DFT results

amorphous gallium-zinc oxide (1:1 Ga:Zn), O atom (bonded to 2 Ga and 1 Zn at 1.82 to 2.05 Å), defect-free, quenched sample 3 / LAK on r2SCAN geometries (remark: such values missed their lab check; a learned potential made the glass) / C_Q(¹⁷O): 3.43 MHz
amorphous In-Ga-Zn-O (In:Ga:Zn = 1:4:1), O atom (bonded to 3 Ga; 3.70 Å from the defect) at interstitial H (charge -1; as H on metal; nearest metals Ga at 1.7 Å, Zn at 1.9 Å, Ga at 2.5 Å, Ga at 2.6 Å and Ga at 3.2 Å) / LAK on r2SCAN geometries (remark: such values missed their lab check; a learned potential made the glass; usually not the lowest form at this charge) / C_Q(¹⁷O): 4.73 MHz
amorphous indium-zinc oxide (1:2 In:Zn), O atom (bonded to 3 In and 1 Zn at 1.99 to 2.40 Å), defect-free, quenched sample 5 / LAK on r2SCAN geometries (remark: such values missed their lab check; a learned potential made the glass) / C_Q(¹⁷O): -1.79 MHz
amorphous gallium-zinc oxide (5:1 Ga:Zn), O atom (bonded to 2 Ga and 1 Zn; 2.91 Å from the defect) at interstitial H (charge -1; as a hydroxyl; nearest metals Zn at 2.2 Å, Ga at 2.6 Å, Ga at 2.7 Å, Ga at 2.8 Å and Ga at 2.9 Å) / r²SCAN (remark: such values missed their lab check; a learned potential made the glass; metals trap two of the electrons; includes a lasting rearrangement of the glass) / C_Q(¹⁷O): 5.36 MHz / EFG tensor asymmetry: 0.22
amorphous In-Ga-Zn-O (In:Ga:Zn = 1:3:6), O atom (bonded to 1 In and 3 Zn; 3.47 Å from the defect) at an O vacancy (charge 0; the missing O was bonded to 1 Ga and 3 Zn; nearest metals Zn at 1.5 Å, Ga at 1.6 Å, Zn at 2.0 Å, Zn at 2.7 Å and Zn at 3.5 Å) / r²SCAN (remark: such values missed their lab check; a learned potential made the glass) / C_Q(¹⁷O): -1.07 MHz / EFG tensor asymmetry: 0.07
amorphous indium-zinc oxide (2:1 In:Zn), O atom (bonded to 3 In and 1 Zn at 2.00 to 2.21 Å), defect-free, quenched sample 6 / r2SCAN with semicore states (remark: such values missed their lab check; a learned potential made the glass) / C_Q(¹⁷O): 3.16 MHz
amorphous In-Ga-Zn oxide (In:Ga:Zn = 2:1:3), O atom (bonded to 1 Ga and 3 Zn; 3.91 Å from the defect) at two interstitial H from a split H2 (charge 0; as one H on metal and a hydroxyl; the metals nearest to either H are Zn at 1.7 Å, Zn at 1.8 Å, Zn at 2.2 Å, In at 2.6 Å and In at 2.8 Å) / HSE06 on r2SCAN geometries (remark: such values missed their lab check; a learned potential made the glass) / C_Q(¹⁷O): -1.64 MHz
amorphous indium-zinc oxide (5:1 In:Zn), O atom (bonded to 4 In; 2.99 Å from the defect) at an O vacancy (charge +2; the missing O was bonded to 3 In; nearest metals In at 2.2 Å, In at 2.4 Å, In at 2.7 Å, Zn at 2.9 Å and In at 3.4 Å) / r²SCAN (remark: such values missed their lab check; a learned potential made the glass) / C_Q(¹⁷O): 1.70 MHz / EFG tensor asymmetry: 0.58